{"formula": "SrIr2PdGa4", "sg": "R-3m", "xc": "r2SCAN meta-GGA", "(ρλ)_max (worst transport axis) [×10⁻¹⁶ Ω m²]": 49.4}
{"formula": "BaFe2Ga3", "sg": "Cmcm", "xc": "r2SCAN meta-GGA", "(ρλ)_max (worst transport axis) [×10⁻¹⁶ Ω m²]": 52.7}
{"formula": "Ni8Pt2Ge", "sg": "C2/m", "xc": "r2SCAN meta-GGA", "(ρλ)_max (worst transport axis) [×10⁻¹⁶ Ω m²]": 12.1, "spin polarization of the current [%]": 60}
{"formula": "FeNiRh2", "sg": "P4/mmm", "xc": "r2SCAN meta-GGA", "(ρλ)_max (worst transport axis) [×10⁻¹⁶ Ω m²]": 7.73, "spin polarization of the current [%]": 24}
{"formula": "TaNbO4", "sg": "P2/c", "xc": "r2SCAN meta-GGA", "(ρλ)_max (worst transport axis) [×10⁻¹⁶ Ω m²]": 136}
{"formula": "YAuZn4", "sg": "Cmcm", "xc": "r2SCAN meta-GGA", "(ρλ)_max (worst transport axis) [×10⁻¹⁶ Ω m²]": 16.9}
{"formula": "Ho2MgGe2", "sg": "P4/mbm", "xc": "r2SCAN meta-GGA", "(ρλ)_max (worst transport axis) [×10⁻¹⁶ Ω m²]": 46.2}
{"formula": "Mg5In2Ga5", "sg": "C2/m", "xc": "r2SCAN meta-GGA", "(ρλ)_max (worst transport axis) [×10⁻¹⁶ Ω m²]": 13.7}
{"formula": "BaIr2In8", "sg": "C2/m", "xc": "r2SCAN meta-GGA", "(ρλ)_max (worst transport axis) [×10⁻¹⁶ Ω m²]": 46.4}
{"formula": "EuIr2Si2", "sg": "I4/mmm", "xc": "r2SCAN meta-GGA", "(ρλ)_max (worst transport axis) [×10⁻¹⁶ Ω m²]": 24.2}
{"formula": "Ti5W", "sg": "P-62m", "xc": "r2SCAN meta-GGA", "(ρλ)_max (worst transport axis) [×10⁻¹⁶ Ω m²]": 13.1, "spin polarization of the current [%]": 19}
{"formula": "Er2Ni2Pb", "sg": "Cmmm", "xc": "r2SCAN meta-GGA", "(ρλ)_max (worst transport axis) [×10⁻¹⁶ Ω m²]": 29.8}
{"formula": "CaIrSi", "sg": "P4/nmm", "xc": "r2SCAN meta-GGA", "(ρλ)_max (worst transport axis) [×10⁻¹⁶ Ω m²]": 18.3}
{"formula": "YCu2GaSi", "sg": "I4mm", "xc": "r2SCAN meta-GGA", "(ρλ)_max (worst transport axis) [×10⁻¹⁶ Ω m²]": 14.5}
{"formula": "Nb3FeB7", "sg": "Cmcm", "xc": "r2SCAN meta-GGA", "(ρλ)_max (worst transport axis) [×10⁻¹⁶ Ω m²]": 22.8}
{"formula": "Sn3IrS8", "sg": "R-3m", "xc": "r2SCAN+rVV10", "(ρλ)_max (worst transport axis) [×10⁻¹⁶ Ω m²]": 52.3}